Simulation summary

| Formula | Space group | System | Theory | E_surf [J/m²] |
|---|---|---|---|---|
| ZrCrP | Pnma | (001) surface, ending in Zr over P | DFT (r2SCAN) | 2.1 |
| anti-Ruddlesden-Popper Ba₄Bi₂O (103) | - | half a layer of Ba termination above Bi | r2SCAN+rVV10 | 0.6 |
| TiPtSi | Pnma | (001) surface, ending in Pt over Si | DFT (r2SCAN) | 2.4 |
| Co₂Sn₈Sr (001) | Cccm | half a layer of Sr₂Sn₂ termination above Sn | DFT (r2SCAN) | 0.6 |
| MgCl₂·H₂O (102) | Pnma | half a layer of Cl termination above Cl | r2SCAN+rVV10 | 0.3 |
| C₄FeHo₂ (110) | Ibam | Ho termination above C | DFT (r2SCAN) | 2.2 |
| CN₆Si₄Y₂ (011) | P2₁/c | Y (out of YN) termination above N (out of YN) and SiC | DFT (r2SCAN) | 2.3 |
| delafossite CoPdO2 | R-3m | (10-11) surface, ending in half a plane of Pd over O | r2SCAN+U | 2.2 |